Calculations on Pt2Sc5 [Ibam] with r²SCAN yield a reflectance (λ = 450 nm) of 41 %, a reflectance (λ = 550 nm) of 46 %, a reflectance (λ = 633 nm) of 51 % and a reflectance (λ = 650 nm) of 51 %.

Calculations on VAt3 [P63/mcm] with r2SCAN+rVV10 yield a cell volume per atom of 37 Å³/atom.

With r²SCAN, we obtain for Al3PdMg2 [R-3m] a volume-normalized absorption cross section of a small nanosphere in water (400–700 nm) of 11 μm²/μm³ and a volume-normalized absorption cross section of a small nanosphere in water (700–1350 nm) of 3.1 μm²/μm³.

With r2SCAN+rVV10 shifted to the HSE06 gap, we obtain for K3Ho3PaS8 [R-3m] (remark: 4f levels left out) a calculated offset of the absorption onset above the band gap of 0.17 eV, a direct optical absorption onset E_onset at 10 μm⁻¹ of 4.65 eV, a direct contribution to the absorption coefficient at 589 nm of 1.9 per μm and an ideal PCE at 0.5 μm absorber thickness (direct transitions only) of 15.7 %.

With r²SCAN, we obtain for IrTiBa2O6 [Fm-3m] a magnetic moment per atom of 0.1 μ_B/atom.

Calculations on ThSF2 [Pmmn] with r²SCAN yield a mh* (∥ b) of 0.36 m0, a mh* (∥ a) of 0.84 m0 and a hole effective mass along the c axis of 2.6 m0.

Calculations on Mg3AuGa [C2/m] with r²SCAN yield a calculated fundamental gap including spin–orbit effects of 0.00 eV.

Calculations on Bi4CaS7 [Cm] with r2SCAN+rVV10 yield a 6s orbital population per Bi atom (occupied states) of 2.0, a normalized first moment of the occupied Bi 6s projected density of states about the VBM of -10.09 eV, a 6p orbital population per Bi atom (occupied states) of 2.2, a 3p orbital population per S atom (occupied states) of 4.8 and a normalized first moment of the occupied S 3p projected density of states about the VBM of -2.28 eV.

With r²SCAN, we obtain for Al13Au9La4 [P-6m2] a worst-axis ρ0λ of 38.2 ×10⁻¹⁶ Ω m².

With r²SCAN, we obtain for Ga2CuPt [P-1] an absorptive part of the interband relative permittivity at 0.5 eV of 82, an absorptive part of the interband relative permittivity at 0.75 eV of 58, an absorptive part of the interband relative permittivity at 1 eV of 41, an absorptive part of the interband relative permittivity at 1.25 eV of 32, an absorptive part of the interband relative permittivity at 1.5 eV of 24 and an absorptive part of the interband relative permittivity at 2 eV of 17.

With r²SCAN, we obtain for Zn5CuHf6 [Immm] a reflectance (λ = 450 nm) of 54 %, a reflectance (λ = 550 nm) of 55 %, a reflectance (λ = 633 nm) of 54 % and a reflectance (λ = 650 nm) of 54 %.

Calculations on ZnVTeO6 [C2/c] with r²SCAN yield a magnetisation μ0M of 0.12 T.

Calculations on Cu2SbCl6 [C2] with r2SCAN+U+rVV10 yield an energy above hull (E_hull) of 80 meV/atom, a ρ of 3.47 g/cm3 and a SOC-corrected formation energy of -0.778 eV per atom.

Calculations on Sr2ZrTiO6 [I4/m] with r²SCAN yield a size of the Zr NMR quadrupolar coupling CQ of 1.29 MHz, a highest pure quadrupole resonance frequency of zirconium of 0.388 MHz, an electric field gradient (EFG) Vzz at titanium nuclei of 0.35 ×10²¹ V/m², an EFG asymmetry parameter η at the Ti site of 0.00, a size of the Ti NMR quadrupolar coupling CQ of 2.09 MHz and a highest pure quadrupole resonance frequency of titanium of 0.449 MHz.

Calculations on Ni6Ge2Si [P-62m] with r²SCAN yield a real relative permittivity (n² − k²) at 633 nm of 0.12 and an imaginary part of the dielectric function at 633 nm of 27.

Calculations on LuPt [Pnma] with r²SCAN yield a 5d orbital population per Lu atom (occupied states) of 2.0, an occupied Lu 5d band center relative to the Fermi level of -3.04 eV, a 4f orbital population per Lu atom (occupied states) of 14, an occupied Lu 4f band center relative to the Fermi level of -4.88 eV, a 5d orbital population per Pt atom (occupied states) of 9.0 and an occupied Pt 5d band center relative to the Fermi level of -3.56 eV.

With r2SCAN shifted to the HSE06 gap + SOC, we obtain for AgHI2 [Pccm] a RI at 589 nm (along a) of 2.33, a refractive index along the b axis at 589 nm of 2.32 and a nc(589 nm) of 2.07.

Calculations on In3PTe3 [Pmn2_1] with r2SCAN+rVV10 yield a stiffness coefficient c44 of 24.8 GPa, a stiffness coefficient c55 of 26.3 GPa and a stiffness coefficient c66 of 9.4 GPa.

Calculations on Au2PdSn [I-4m2] with r²SCAN yield a 5d orbital population per Au atom (occupied states) of 9.7, an occupied Au 5d band center relative to the Fermi level of -4.75 eV, a 4d orbital population per Pd atom (occupied states) of 9.4, an occupied Pd 4d band center relative to the Fermi level of -2.67 eV, a 5s orbital population per Sn atom (occupied states) of 1.6 and an occupied Sn 5s band center relative to the Fermi level of -7.60 eV.

Calculations on Ti2EuNaO6 [Pmn2_1] with r²SCAN yield an average electron effective mass of 10.00 m0.

With r²SCAN, we obtain for the 99Ru Mössbauer spectrum of Mn8Ru [I4/mmm] a Ru IS vs. Ru metal of -0.08 mm/s, a Ru quadrupole coupling constant of -0.26 mm/s, an electric field gradient (EFG) Vzz at ruthenium nuclei of -3.40 ×10²¹ V/m² and an EFG asymmetry parameter η at the Ru site of 0.00.

With r2SCAN+rVV10, we obtain for ZnPbNaCl5 [C2/c] a dNN(Zn–Cl) of 2.25 Å, a dNN(Na–Cl) of 2.55 Å and a dNN(Pb–Cl) of 2.64 Å.

Calculations on Pt4PdRh4 [I4/mmm] with r²SCAN yield a magnetic moment per atom of 0.6 μ_B/atom.

With r²SCAN, we obtain for AgCuNi2N [P4/mmm] an electric field gradient (EFG) Vzz at nickel nuclei of 3.93 ×10²¹ V/m², an EFG asymmetry parameter η at the Ni site of 0.17, a size of the Ni NMR quadrupolar coupling CQ of 15.4 MHz, a highest pure quadrupole resonance frequency of nickel of 7.73 MHz, an electric field gradient (EFG) Vzz at copper nuclei of 0.64 ×10²¹ V/m² and an EFG asymmetry parameter η at the Cu site of 0.00.

Calculations on marinite lithium manganese sulfate with HSE yield a calculated direct band gap of 6.42 eV.

Calculations on Ce3CmV4O16 [C222] with r2SCAN+U shifted to the HSE06 gap yield a calculated offset of the absorption onset above the band gap of 0.00 eV, a direct optical absorption onset E_onset at 10 μm⁻¹ of 5.31 eV, a direct contribution to the absorption coefficient at 589 nm of 3.3 per μm and an ideal PCE at 0.5 μm absorber thickness (direct transitions only) of 21.3 %.

Calculations on MgMnPd14 [P4/mmm] with r²SCAN yield a size of the Mn NMR quadrupolar coupling CQ of 1.48 MHz and a highest pure quadrupole resonance frequency of manganese of 0.443 MHz.

Calculations on RuC6O6B2F8 [I4/m] with r2SCAN+rVV10 yield an average Ru Bader charge of 1.17 e, an average B Bader charge of 2.52 e, an average C Bader charge of 1.22 e, an average O Bader charge of -1.10 e and an average F Bader charge of -0.86 e.

With r²SCAN, we obtain for AlSc4C2Sb [P-6m2] (remark: metallic, and in good metals electrons carry most of the heat) a bulk modulus divided by modulus of rigidity of 1.51, a vl of 6.75 km s⁻¹, a transverse speed of sound of 4.00 km s⁻¹, a mean sound velocity vm of 4.43 km s⁻¹, a θD of 505 K and a lower limit of lattice thermal conductivity of 1.2 W/(m K).

With HSE, we obtain for UEu6O12 [R-3] a calculated Eg of 3.2 eV.

With r²SCAN, we obtain for In5Cu2Mg4 [P2/m] a worst-axis ρ0λ of 15.2 ×10⁻¹⁶ Ω m².

With r²SCAN, we obtain for ScTi3Fe8 [R3m] a DOS at the Fermi level of 0.54 per eV per atom.